Simulation summary

AgCd3SeI5 [Cm, no. 8] by HSE06 → formation energy from the elements -0.66 eV atom⁻¹
Ge2SiO6 [P42/mnm, no. 136] by r²SCAN+rVV10 → formation energy from the elements -2.24 eV atom⁻¹
CsMnGaF6 [Imma, no. 74] by r²SCAN+U → formation energy from the elements -3.04 eV atom⁻¹
AgPbF8 [P21/c, no. 14] by PBE → formation energy from the elements -1.30 eV atom⁻¹
MnFeO2 [Fdd2, no. 43] by r²SCAN+U → formation energy from the elements -1.66 eV atom⁻¹
RbTlRe2O8 [I-4, no. 82] by r²SCAN+rVV10 → formation energy from the elements -1.86 eV atom⁻¹
CsKI2Cl2 [I4mm] by r²SCAN+rVV10 → formation energy from the elements -1.50 eV atom⁻¹
Na2W4O13 (sodium tetratungstate) [I-4m2, no. 119] by r²SCAN+rVV10 → formation energy from the elements -2.31 eV atom⁻¹; vs experiment: Na2W4O13 (P-1): formation enthalpy -4157.6 kJ/mol (298 K)
InO(OH) (indium oxide hydroxide) [P213, no. 198] by r²SCAN+rVV10 → formation energy from the elements -1.60 eV atom⁻¹
wolframite-type magnesium tungsten oxide [P2/c, no. 13] by HSE06 → formation energy from the elements -2.45 eV atom⁻¹; vs experiment: formation enthalpy -1516 kJ/mol, or -2.619 eV/atom (298 K)
RbKNb2O6 [Cm] by r²SCANh → formation energy from the elements -2.74 eV atom⁻¹
CrVOF5 [P21, no. 4] by PBE → formation energy from the elements -2.67 eV atom⁻¹
Ba2CuFeS4 [P-1, no. 2] by r2SCAN → formation energy from the elements -1.41 eV atom⁻¹
CaWO4 (calcium tungsten oxide) [I41/amd, no. 141] by r2SCAN → formation energy from the elements -2.82 eV atom⁻¹; vs experiment: CaWO4 (I41/a): formation enthalpy -1645.2 kJ/mol (single crystal, 298 K)
Li7Sn [Fm-3m, no. 225] by PBE → formation energy from the elements -0.17 eV atom⁻¹
Li4SmMg3 [Cmcm, no. 63] by r2SCAN → formation energy from the elements 0.01 eV atom⁻¹